r2SCAN+rVV10 run on Ni3CdIn2 (P6/mmm) finished: ρ_calc = 8.55 g/cc, E_compound − E_competing phases = 53 meV/atom, cohesive energy = 3.66 eV per atom, DOS at EF = 0.48 per eV per atom